The initial uptake of trichloro(cyclopentadienyl)hafnium after the inhibitor butanethiol (100 Pa; a full layer wherever it stays) on clean copper (111) versus OH-terminated amorphous SiO2 (4.1 OH/nm²) (precursor partial pressure 10 Pa) was studied in transition-state theory on rev-vdW-DF2//r2SCAN+rVV10 (no better than guessing on published processes) (remark: this method missed its lab check on sticking probabilities; first steps on ideal surfaces, not a film's selectivity; one patch of a glass that a learned potential made; the limits are for a further step that takes 1 s or no time; the slab has a lower form; this approach missed its lab check on selectivity; uptake on Cu(111) is rough; uptake on SiO2 may be too low), where its lower limit of log10 of the uptake rate on Cu(111) over that on SiO2 (150 °C) equals -44.0, its lower limit of log10 of the uptake rate on Cu(111) over that on SiO2 (250 °C) equals -35.3, its upper limit of log10 of the uptake rate on Cu(111) over that on SiO2 (150 °C) equals -36.5 and its upper limit of log10 of the uptake rate on Cu(111) over that on SiO2 (250 °C) equals -29.3.